Simulation summary

## initially bare Co(0001), after adsorbing 1.6 H per nm², reaction H(g) → H(surface), 0.63 nm² cell
rev-vdW-DF2//r²SCAN+rVV10 results
remark: r2SCAN+rVV10 missed its lab check
mean differential reaction energy over the range from zero to this coverage: -2.96 eV

## initially bare α-MoO3(010), after replacing 1.5 O per nm² by S, reaction O(surface) + H2S(g) → S(surface) + H2O(g), 1.29 nm² cell
RPBE//r²SCAN+rVV10 results
remark: not checked against measurements; the slab may be too thin
mean differential reaction energy over the range from zero to this coverage: 0.05 eV
average reaction energy from 0.8 per nm² to this coverage: 0.04 eV

## La₂O₃(0001) (hexagonal), starting from the bare surface, with 0.8 O per square nanometre exchanged for 2 F apiece, reaction O(surface) + F2(g) → 2 F(surface) + 1/2 O2(g), 1.20 nm² supercell
r²SCAN+rVV10 results
remark: not checked against measurements
mean differential reaction energy over the range from zero to this coverage: -5.60 eV

## W(100) + 7.5 F/nm² (adsorbed on the bare surface), reaction F(g) → F(surface), 0.80 nm² supercell
rev-vdW-DF2//r²SCAN+rVV10 results
remark: r2SCAN+rVV10 missed its lab check; r2SCAN+rVV10's magnetism here may be an artefact
mean differential reaction energy over the range from zero to this coverage: -5.68 eV

## initially bare Ru(10-10), after adsorbing 2.2 N per nm², reaction NH3(g) → N(surface) + 3/2 H2(g), 0.92 nm² cell
rev-vdW-DF2//r²SCAN+rVV10 results
remark: r2SCAN+rVV10 missed its lab check; r2SCAN+rVV10's magnetism here may be an artefact
mean differential reaction energy over the range from zero to this coverage: 0.07 eV

## β-Si₃N₄(10-10) with 4.5 NH₂ and 4.5 NH per nm², after replacing 0.8 NH₂ per nm² by F, reaction NH2(surface) + 1/2 F2(g) → F(surface) + 1/2 N2(g) + H2(g), 1.32 nm² supercell
HSE06//r²SCAN+rVV10 results
remark: not checked against measurements
mean differential reaction energy over the range from zero to this coverage: -2.95 eV

## H-terminated Ge(110) (one H per top Ge atom) with 4.4 HCl per nm² adsorbed, reaction HCl(g) → HCl(surface, split or whole), 1.36 nm² supercell
r²SCAN+rVV10 results
remark: this method missed its lab check on metals; a rebuilt layer, which a real surface needn't reach
mean differential reaction energy over the range from zero to this coverage: -0.29 eV
average reaction energy from 2.9 per nm² to this coverage: -0.27 eV

## cubic TaN(100), bare before modification, with each of 5.2 N per nm² replaced by 3 F, reaction N(surface) + 3 HF(g) → 3 F(surface) + NH3(g), 0.77 nm² supercell
rev-vdW-DF2//r²SCAN+rVV10 results
remark: not checked against measurements; a rebuilt layer, which a real surface needn't reach; r2SCAN+rVV10's magnetism here may be an artefact; the slab may be too thin; the starting surface has a lower form
mean differential reaction energy over the range from zero to this coverage: -3.34 eV
average reaction energy from 2.6 per nm² to this coverage: -2.66 eV

## initially bare GaAs(110), after adsorbing 11.8 F per nm², reaction HF(g) → F(surface) + 1/2 H2(g), 1.35 nm² cell
RPBE//r²SCAN+rVV10 results
remark: r2SCAN+rVV10 missed its lab check on metals; a rebuilt layer, which a real surface needn't reach
mean differential reaction energy over the range from zero to this coverage: -0.34 eV

## initially clean Si(100)-p(2×2) with buckled dimers after adsorption of 0.8 S atoms per nm², reaction S(g) → S(surface), 1.18 nm² supercell
RPBE//r²SCAN+rVV10 results
remark: r2SCAN+rVV10 missed its lab check on metals
mean differential reaction energy over the range from zero to this coverage: -4.39 eV

## α-quartz SiO2(10-10) with 7.6 vicinal silanols per nm², after replacing 0.8 OH per nm² by F, reaction OH(surface) + 1/2 F2(g) → F(surface) + 1/2 O2(g) + 1/2 H2(g), 1.31 nm² supercell
r²SCAN+rVV10 results
remark: not checked against measurements
mean differential reaction energy over the range from zero to this coverage: -0.50 eV

## Pd(111) + 15.3 Cl/nm² (adsorbed on the bare surface), reaction HCl(g) → Cl(surface) + 1/2 H2(g), 0.79 nm² supercell
rev-vdW-DF2//r²SCAN+rVV10 results
remark: r2SCAN+rVV10 missed its lab check; a rebuilt layer, which a real surface needn't reach; its electronic state is in doubt; r2SCAN+rVV10's magnetism here may be an artefact
mean differential reaction energy over the range from zero to this coverage: -0.23 eV